1. a-Si3N4 with 4.3 NH2/nm² and 4.3 NH/nm², reaction N-H* + Mo(NtBu)2(NMe2)2 → N-Mo(NtBu)2(NMe2)* + HNMe2 (Mo(NtBu)2(NMe2)2 = bis(tert-butylimido)bis(dimethylamido)molybdenum) at a full inhibitor layer of acetylacetone (enol) (bound by Hacac + NH2* → C5H7O2* + NH3; 3.4 per nm²), surface cell area 1.16 nm², p = 10 Pa: transition-state theory on r²SCAN+rVV10 (remark: not checked against measurements; crowded by its periodic images; from a constrained structure, not a true saddle; its edge-sharing tetrahedra may be unusually reactive; one patch of a glass that a learned potential made; the final products' energy is unknown; the slab has a lower form; with estimated vibrations) log₁₀ of the net reaction rate per surface site (s⁻¹) at 150 °C, side reactions ignored -82.1, log₁₀ of the net reaction rate per surface site (s⁻¹) at 250 °C, side reactions ignored -67.4, log₁₀ of the net reaction rate per surface site (s⁻¹) at 350 °C, side reactions ignored -57.4
2. thermal atomic layer deposition of MoSi2 on Si-terminated tetragonal MoSi2(112) using Mo((CH3)3CN)2(N(CH3)2)2 followed by SiH3Cl, doses: 10 Pa for 2 s then 100 Pa for 10 s, with 5 s purges: a mean-field microkinetic model on optB88-vdW//rev-vdW-DF2 (worse than guessing on published processes) (remark: this model missed its lab check; growth from the precursor alone may be false; the model has no sink for the precursor's carbon, so any that stays limits growth; saturation is unsure, as dense layers rebuild the surface; no growth of MoSi2, with solid Si3N4 favoured; that may be false, as this functional puts deposition too far uphill; not yet steady) net Mo deposition per ALD cycle at 200 °C 0.015 atoms/nm², net Si deposition per ALD cycle at 200 °C 0.030 atoms/nm², net Mo deposition per ALD cycle at 300 °C 0.00 atoms/nm², net Si deposition per ALD cycle at 300 °C 0.0069 atoms/nm²
3. [CrF(H2O)5]⁺ cation in water, spin quintet, in an octahedral ligand field: B3LYP-D4/C-PCM with no outer waters bond distance d(O–H) for the H with the most positive atomic charge 0.972 Å, zero-point energy (ZPE) 317.4 kJ mol⁻¹, number of atoms coordinated to Cr 6
4. clean Mo(110), surface Mo atom (bonded to H and 10 Mo, and to C of the adsorbate; level with the adsorbate-free surface's top heavy atom; one of 3 alike) beside intact adsorbed Mo(C6H6)2, coverage = 0.89/nm2: PBEsol ΔSCF on r²SCAN+rVV10 geometries (remark: its lab check passed, but had no case like this; partly dissociated, with a bond stretched by over 18%; at best metastable, as a reacted form is lower) Fermi-referenced Mo 3d5/2 XPS binding energy calibrated to a single measured peak 227.69 eV, molybdenum 3d5/2 core-electron binding energy shift (ΔCEBE) from the same level in the substrate -0.21 eV